Task: estimate the rev-vdW-DF2//r2SCAN+rVV10 result for the etch step (*O)3Si(OH) + HF(g) + HF(g) → (*O)2SiF(OH) + *OH + HF(g) (HF breaking the Si-O back bond, with a second HF as the proton's relay) on amorphous SiO2 with a surface concentration of 1.4 free –OH sites/nm² (at the Si that starts bonded to O at 1.62, O at 1.64, O at 1.64 and O at 1.66 Å, whose 1.66 Å bond breaks, 1.45 nm² cell) (remark: not checked against measurements; one patch of a glass that a learned potential made; one site of one small amorphous model; other bonds change too; the surface is metastable, as it has a lower form).
Answer: ΔE (separated reactants → separated products) -1.91 eV, final-state energy relative to the separated reactants (products still adsorbed) -2.47 eV and desorption energy of the gas-phase product 0.56 eV

Task: estimate the rev-vdW-DF2 result for the reaction HCl* → Cl* + H* on Al-terminated Al3Ta(110) (remark: not checked against measurements).
Answer: reaction energy relative to isolated adsorbed species, without coadsorbate interactions -1.28 eV

Task: estimate the r2SCAN+rVV10//rev-vdW-DF2 result for loss of a C atom from CHC* to the Pt(111) surface, leaving CH* + C* (remark: not checked against measurements).
Answer: reaction energy relative to isolated adsorbed species, without coadsorbate interactions -1.00 eV

Task: estimate the RPBE//rev-vdW-DF2 result for decomposition of adsorbed RhCl(CO)2 to adsorbed RhCl(CO) and adsorbed CO on the Rh(111) surface (remark: this method puts whole depositions too far uphill).
Answer: reaction energy relative to isolated adsorbed species, without coadsorbate interactions -0.46 eV

Task: estimate the rev-vdW-DF2 result for the surface reaction CH3I_ads → CH3_ads + I_ads on TiN(100), N/Ti termination (remark: not checked against measurements).
Answer: reaction energy relative to isolated adsorbed species, without coadsorbate interactions -1.34 eV

Task: estimate the PBE0-D3(BJ) on r2SCAN+rVV10 geometries result for the reaction Si-N + H2O → Si-OH + H-N of one molecule with one Si-N bond in Si36N22C28H54 model of a-SiCN:H at 39 at% H (mean over 3 typical bonds) (remark: the same calculation in r2SCAN+rVV10 missed its lab check on reaction energies; the glass is a bond-switching model; at some sites the attacked bond doesn't fully break).
Answer: energy of reaction from the separated gas molecule and glass, negative when energetically favored 0.66 eV

Q: What does r2SCAN+rVV10//rev-vdW-DF2 give for cleavage of oxygen from surface-bound CH3O, with CH3 and O both staying adsorbed, on CoSi2(111) terminated by silicon (remark: not checked against measurements)?
A: The reaction energy relative to isolated adsorbed species, without coadsorbate interactions is -0.44 eV.

Q: What does r2SCAN+rVV10//rev-vdW-DF2 give for CHNH* → HCN* + H* on the Mo/Si-terminated (110) surface of tetragonal MoSi2 (remark: not checked against measurements)?
A: The reaction energy relative to isolated adsorbed species, without coadsorbate interactions is 0.42 eV.

Task: estimate the HSE06-D3(BJ)//r2SCAN+rVV10 result for the ligand transfer F* + AlCl(CH3)2 → CH3* + AlFCl(CH3), which hands CH3 to a top Hf atom (originally bonded to 5 F and 3 O; already with 1 CH3 in place of as many F) on fluorinated m-HfO2(-111) with 18.3 F/nm² (1.31 nm² cell) (remark: not checked against measurements; a surface atom is also pulled from its site; the product has a lower form; the starting surface has a lower form; the surface is metastable, as it has a lower form).
Answer: ΔE_rxn (separated reactants → separated products) 0.97 eV and product desorption energy 2.29 eV

Q: What does optB88-vdW//rev-vdW-DF2 give for the reaction AlFI* → AlF* + I* on Al-terminated Al3Ti(110) (remark: this method puts whole depositions too far uphill)?
A: The reaction energy relative to isolated adsorbed species, without coadsorbate interactions is 0.31 eV.

Task: estimate the rev-vdW-DF2//r2SCAN+rVV10 result for the reaction C4H9S* → C4H9* + S* at a full inhibitor layer of butanethiol (bound by BuSH → C4H9S* + ½ H2; 6.1 per nm²) on bare Co(0001) surface (1.47 nm² cell) (remark: r2SCAN+rVV10 missed its lab check on layers' densities and losses; other bonds change too; the products may lie far above their lowest places).
Answer: reaction energy with products adsorbed 0.88 eV

Task: estimate the r2SCAN+rVV10//rev-vdW-DF2 result for the surface reaction AlH2I_ads → AlHI_ads + H_ads on IrAl(110), Al/Ir termination (remark: this method puts whole depositions too far uphill; a bond is so stretched that an adsorbate may be little more than its pieces).
Answer: reaction energy relative to isolated adsorbed species, without coadsorbate interactions -0.23 eV

Q: What does optB88-vdW//rev-vdW-DF2 give for the reaction CO2* → CO* + O* on Al-terminated γ-TiAl(110) (remark: not checked against measurements)?
A: The reaction energy relative to isolated adsorbed species, without coadsorbate interactions is -1.77 eV.

Task: estimate the RPBE//rev-vdW-DF2 result for the reaction Si2* → 2 Si* on Si-terminated Mo3Si(110) (remark: not checked against measurements).
Answer: reaction energy relative to isolated adsorbed species, without coadsorbate interactions 0.05 eV

Task: estimate the r2SCAN+rVV10//rev-vdW-DF2 result for loss of one Cl atom from adsorbed SiCl2I to the surface, forming SiClI* and Cl*, on Si-terminated TiSi2 (C54) (111) (remark: not checked against measurements).
Answer: reaction energy relative to isolated adsorbed species, without coadsorbate interactions 0.09 eV

Task: estimate the rev-vdW-DF2 result for the reaction SiH2OC(CH3)(CHC(CH3)(O))* → SiHOC(CH3)(CHC(CH3)(O))* + H* on Sc/Si-terminated ScSi(010) (axes c < a < b) (remark: not checked against measurements; the program warned about an electronic state).
Answer: reaction energy relative to isolated adsorbed species, without coadsorbate interactions -0.30 eV

Task: estimate the rev-vdW-DF2 result for CHNH2* → CHNH* + H* on Cu(111) (remark: not checked against measurements).
Answer: reaction energy relative to isolated adsorbed species, without coadsorbate interactions 0.10 eV

Task: estimate the r2SCAN+rVV10//rev-vdW-DF2 result for dissociation of adsorbed SiH2I2 into adsorbed SiHI2 and an adsorbed H atom on Si-terminated PtSi(011) (axes b < a < c) (remark: not checked against measurements).
Answer: reaction energy relative to isolated adsorbed species, without coadsorbate interactions -1.63 eV

Q: What does rev-vdW-DF2 give for CH2C* dissociation into CH2* and C* on the Si-terminated IrSi(011) surface (lattice parameters b < a < c) (remark: not checked against measurements)?
A: The reaction energy relative to isolated adsorbed species, without coadsorbate interactions is 1.13 eV.

Task: estimate the rev-vdW-DF2 result for decomposition of adsorbed MoO2(C2H5)Cl to adsorbed MoO2Cl and adsorbed C2H5 on the Mo(110) surface (remark: this method puts whole depositions too far uphill).
Answer: reaction energy relative to isolated adsorbed species, without coadsorbate interactions -0.35 eV

Q: What does RPBE//rev-vdW-DF2 give for the reaction Ru(C2H5)* + H* → Ru* + C2H6* on Ru(10-11) (remark: this method puts whole depositions too far uphill)?
A: The reaction energy relative to isolated adsorbed species, without coadsorbate interactions is 0.60 eV.

Q: What does rev-vdW-DF2//r2SCAN+rVV10 give for the etch step *WF3 + *F → WF4(g) (the W is an adatom, and takes F from the terrace) on W(110) with a terrace F coverage of 3.5 nm⁻² (1.13 nm² cell) (remark: not checked against measurements; a structure isn't fully relaxed)?
A: The ΔEr for forming the separated products is 4.67 eV and the product desorption energy is 4.45 eV.

Task: estimate the RPBE//r2SCAN+rVV10 result for the reaction GeH3* + H* → GeH2* + H2(g) (elimination from an adsorbed fragment; the group's H leaves with the other site's H) at two neighbouring atoms of a step's edge (Si-GeH3 and Si-H) on otherwise H-covered Si(001)-2×1 with unrebonded SB steps (4.73 nm² cell) (remark: not checked against measurements).
Answer: reaction energy including product desorption, at the best site found 0.78 eV

Q: What does RPBE//r2SCAN+rVV10 give for the reaction SiCl2* → SiCl* + Cl* (decomposition of an adsorbed fragment; the group's Cl moves to a surface Ge atom that is bonded to its site) bridging neighbouring atoms of two dimers in one row (Ge and Ge) on clean Ge(001)-(2×1) apart from the reaction site (2.56 nm² cell) (remark: not checked against measurements)?
A: The ΔE_rxn is 0.15 eV.

Task: estimate the RPBE//rev-vdW-DF2 result for the decomposition of Al(CH3CH(CH2)CH3)2F* to Al(CH3CH(CH2)CH3)F* and CH3CH(CH2)CH3* on the Al/Rh-terminated (110) surface of RhAl (remark: this method puts whole depositions too far uphill).
Answer: reaction energy relative to isolated adsorbed species, without coadsorbate interactions -0.37 eV

Task: estimate the optB88-vdW//rev-vdW-DF2 result for the reaction Ni(tmeda)Cl2* + SiI3* → Ni(tmeda)Cl* + SiClI3* on Si-terminated NiSi2(111) (tmeda: tetramethylethylenediamine) (remark: this method puts whole depositions too far uphill).
Answer: reaction energy relative to isolated adsorbed species, without coadsorbate interactions -0.44 eV

Q: What does r2SCAN+rVV10 give for the reaction B-C + H2 → B-H + H-C of one molecule with one B-C bond in amorphous SiBCN with 8% H (modelled as Si28B24N54C8H10) (at one 1.64 Å bond picked for a low transition state, with the attacked B bonded to 1 N and 2 C, and the leaving C to 2 B and 2 Si at angles of 91°, 117° and 121° to the bond) (remark: this method missed its lab check on reaction energies; the glass is a bond-switching model; this glass's gap and easiest reactions may be those of defects)?
A: The energy of reaction from the separated gas molecule and glass, negative when energetically favored is -1.12 eV.

Q: What does rev-vdW-DF2//r2SCAN+rVV10 give for the ligand transfer F* + AlCl(CH3)2 → Cl* + AlF(CH3)2, which hands Cl to a top Ga atom (originally bonded to 3 F and 2 O; already with 1 Cl in place of as many F) on fluorinated β-Ga2O3(010), with 11.6 F per nm² (1.37 nm² cell) (remark: not checked against measurements; other bonds change too; the surface is metastable, as it has a lower form)?
A: The E(adsorbed products) − E(separated reactants) is -1.67 eV.

Task: estimate the optB88-vdW//rev-vdW-DF2 result for the reaction NiCp2* → Ni(Cp)* + (Cp)* on Ni/Si-terminated NiSi(111) (remark: this method puts whole depositions too far uphill).
Answer: reaction energy relative to isolated adsorbed species, without coadsorbate interactions -2.57 eV

Q: What does rev-vdW-DF2 give for CHCHC* dissociation to CHCC* + H* over ε-TaN(10-11) with N termination (remark: not checked against measurements)?
A: The reaction energy relative to isolated adsorbed species, without coadsorbate interactions is -0.31 eV.

Q: What does RPBE//rev-vdW-DF2 give for the reaction (Cp)* → CHCHCHCHCH* on Si-terminated NbSi2(10-12) (remark: not checked against measurements)?
A: The reaction energy relative to isolated adsorbed species, without coadsorbate interactions is 0.07 eV.

Q: What does optB88-vdW//rev-vdW-DF2 give for the reaction CH2N* → CH2* + N* on Si-terminated ZrSi2(021) (axes c < a < b) (remark: not checked against measurements)?
A: The reaction energy relative to isolated adsorbed species, without coadsorbate interactions is -0.57 eV.